Calculated properties

the reaction Si3H8* → SiH3SiH2SiH2* + H* on Ni/Si-terminated NiSi(111) precovered with 1.9 (Cp) per nm² (1.54 nm² cell) was studied in RPBE//rev-vdW-DF2 (remark: getting through the layer probably has a higher barrier; the clean surface's cell may differ in width), where its ΔE_TS relative to the clean surface (gas-phase reference for both) equals 0.24 eV.
Within optB88-vdW//rev-vdW-DF2, the reaction Ir(hfac)(CO)2* → Ir(CO)2* + hfac* on Ir(111) precovered with 6.2 CH3 per nm² (1.61 nm² cell, hfac: hexafluoroacetylacetonate) (remark: the same calculation in rev-vdW-DF2 missed its lab check on clean surfaces' barriers; the barrier may be too high, as the path starts above the reactants' lowest state; the clean surface's value is doubtful) is found to have a ΔE_TS relative to the clean surface (gas-phase reference for both) of 2.36 eV.